First-principles data

tetragonal scandium tantalate (space group P-4m2, tetragonal), pressure: 10 GPa by DFT-PBEsol → volumetric change -4.510 %